gaseous GeF4(NCMe), name: (acetonitrile)tetrafluorogermanium
functional: binary-encounter-Bethe (BEB) theory on Hartree-Fock orbitals with an ωB97M-V threshold
remark: not checked against measurements
electron collisional ionisation rate coefficient in a Maxwellian plasma with kT_e = 2 eV: 3.3e-17 m³/s
electron collisional ionisation rate coefficient in a Maxwellian plasma with kT_e = 3 eV: 5.2e-16 m³/s
electron collisional ionisation rate coefficient in a Maxwellian plasma with kT_e = 5 eV: 6e-15 m³/s
electron collisional ionisation rate coefficient in a Maxwellian plasma with kT_e = 10 eV: 4.8e-14 m³/s

gaseous Si(iBu)F2, name: difluoro(isobutyl)silicon
functional: binary-encounter-Bethe (BEB) theory on Hartree-Fock orbitals with an ωB97M-V threshold
remark: not checked against measurements
electron collisional ionisation rate coefficient in a Maxwellian plasma with kT_e = 2 eV: 2.7e-16 m³/s
electron collisional ionisation rate coefficient in a Maxwellian plasma with kT_e = 3 eV: 2.1e-15 m³/s
electron collisional ionisation rate coefficient in a Maxwellian plasma with kT_e = 5 eV: 1.4e-14 m³/s
electron collisional ionisation rate coefficient in a Maxwellian plasma with kT_e = 10 eV: 8.4e-14 m³/s

gaseous Te(OMe), name: methoxotellurium
functional: binary-encounter-Bethe (BEB) theory on Hartree-Fock orbitals with an ωB97M-V threshold
remark: not checked against measurements
electron collisional ionisation rate coefficient in a Maxwellian plasma with kT_e = 2 eV: 5.7e-16 m³/s
electron collisional ionisation rate coefficient in a Maxwellian plasma with kT_e = 3 eV: 3.4e-15 m³/s
electron collisional ionisation rate coefficient in a Maxwellian plasma with kT_e = 5 eV: 1.7e-14 m³/s
electron collisional ionisation rate coefficient in a Maxwellian plasma with kT_e = 10 eV: 7.5e-14 m³/s

gaseous MoMeF5, name: pentafluoro(methyl)molybdenum
functional: binary-encounter-Bethe (BEB) theory on Hartree-Fock orbitals with an ωB97M-V threshold
remark: not checked against measurements; Hartree-Fock's electronic state may differ from DFT's
electron collisional ionisation rate coefficient in a Maxwellian plasma with kT_e = 2 eV: 3.1e-17 m³/s
electron collisional ionisation rate coefficient in a Maxwellian plasma with kT_e = 3 eV: 4.3e-16 m³/s
electron collisional ionisation rate coefficient in a Maxwellian plasma with kT_e = 5 eV: 4.8e-15 m³/s
electron collisional ionisation rate coefficient in a Maxwellian plasma with kT_e = 10 eV: 4e-14 m³/s

gaseous MnF3, name: manganese trifluoride
functional: binary-encounter-Bethe (BEB) theory on Hartree-Fock orbitals with an ωB97M-V threshold
remark: not checked against measurements; its ionization threshold is unsure; Hartree-Fock's electronic state may differ from DFT's
electron collisional ionisation rate coefficient in a Maxwellian plasma with kT_e = 2 eV: 9.7e-18 m³/s
electron collisional ionisation rate coefficient in a Maxwellian plasma with kT_e = 3 eV: 1.8e-16 m³/s
electron collisional ionisation rate coefficient in a Maxwellian plasma with kT_e = 5 eV: 2.3e-15 m³/s
electron collisional ionisation rate coefficient in a Maxwellian plasma with kT_e = 10 eV: 2e-14 m³/s

gaseous ScHEt2, name: diethylhydridoscandium
functional: binary-encounter-Bethe (BEB) theory on Hartree-Fock orbitals with an ωB97M-V threshold
remark: not checked against measurements; Hartree-Fock's electronic state may differ from DFT's
electron collisional ionisation rate coefficient in a Maxwellian plasma with kT_e = 2 eV: 6.6e-16 m³/s
electron collisional ionisation rate coefficient in a Maxwellian plasma with kT_e = 3 eV: 4.4e-15 m³/s
electron collisional ionisation rate coefficient in a Maxwellian plasma with kT_e = 5 eV: 2.5e-14 m³/s
electron collisional ionisation rate coefficient in a Maxwellian plasma with kT_e = 10 eV: 1.2e-13 m³/s

gaseous SnHCl, name: chlorohydridotin
functional: binary-encounter-Bethe (BEB) theory on Hartree-Fock orbitals with an ωB97M-V threshold
remark: not checked against measurements
electron collisional ionisation rate coefficient in a Maxwellian plasma with kT_e = 2 eV: 3.8e-16 m³/s
electron collisional ionisation rate coefficient in a Maxwellian plasma with kT_e = 3 eV: 2.7e-15 m³/s
electron collisional ionisation rate coefficient in a Maxwellian plasma with kT_e = 5 eV: 1.6e-14 m³/s
electron collisional ionisation rate coefficient in a Maxwellian plasma with kT_e = 10 eV: 7e-14 m³/s

gaseous GeMe2I, name: iododimethylgermanium
functional: binary-encounter-Bethe (BEB) theory on Hartree-Fock orbitals with an ωB97M-V threshold
remark: not checked against measurements
electron collisional ionisation rate coefficient in a Maxwellian plasma with kT_e = 2 eV: 8.5e-16 m³/s
electron collisional ionisation rate coefficient in a Maxwellian plasma with kT_e = 3 eV: 5.4e-15 m³/s
electron collisional ionisation rate coefficient in a Maxwellian plasma with kT_e = 5 eV: 2.9e-14 m³/s
electron collisional ionisation rate coefficient in a Maxwellian plasma with kT_e = 10 eV: 1.2e-13 m³/s

gaseous SiH2(NH2)2, name: diaminosilane
functional: binary-encounter-Bethe (BEB) theory on Hartree-Fock orbitals with an ωB97M-V threshold
remark: not checked against measurements
electron collisional ionisation rate coefficient in a Maxwellian plasma with kT_e = 2 eV: 2.2e-16 m³/s
electron collisional ionisation rate coefficient in a Maxwellian plasma with kT_e = 3 eV: 1.8e-15 m³/s
electron collisional ionisation rate coefficient in a Maxwellian plasma with kT_e = 5 eV: 1.2e-14 m³/s
electron collisional ionisation rate coefficient in a Maxwellian plasma with kT_e = 10 eV: 6.1e-14 m³/s

gaseous IBr, name: iodine monobromide
functional: binary-encounter-Bethe (BEB) theory on Hartree-Fock orbitals with an ωB97M-V threshold
remark: not checked against measurements
electron collisional ionisation rate coefficient in a Maxwellian plasma with kT_e = 2 eV: 4.5e-16 m³/s
electron collisional ionisation rate coefficient in a Maxwellian plasma with kT_e = 3 eV: 3.2e-15 m³/s
electron collisional ionisation rate coefficient in a Maxwellian plasma with kT_e = 5 eV: 1.8e-14 m³/s
electron collisional ionisation rate coefficient in a Maxwellian plasma with kT_e = 10 eV: 8.1e-14 m³/s

gaseous ZnMe, name: methylzinc
functional: binary-encounter-Bethe (BEB) theory on Hartree-Fock orbitals with an ωB97M-V threshold
remark: not checked against measurements
electron collisional ionisation rate coefficient in a Maxwellian plasma with kT_e = 2 eV: 6e-16 m³/s
electron collisional ionisation rate coefficient in a Maxwellian plasma with kT_e = 3 eV: 3.1e-15 m³/s
electron collisional ionisation rate coefficient in a Maxwellian plasma with kT_e = 5 eV: 1.4e-14 m³/s
electron collisional ionisation rate coefficient in a Maxwellian plasma with kT_e = 10 eV: 5.5e-14 m³/s

gaseous SiCpF3, name: (cyclopentadienyl)trifluorosilane
functional: binary-encounter-Bethe (BEB) theory on Hartree-Fock orbitals with an ωB97M-V threshold
remark: not checked against measurements
electron collisional ionisation rate coefficient in a Maxwellian plasma with kT_e = 2 eV: 3.2e-16 m³/s
electron collisional ionisation rate coefficient in a Maxwellian plasma with kT_e = 3 eV: 2.3e-15 m³/s
electron collisional ionisation rate coefficient in a Maxwellian plasma with kT_e = 5 eV: 1.5e-14 m³/s
electron collisional ionisation rate coefficient in a Maxwellian plasma with kT_e = 10 eV: 8.4e-14 m³/s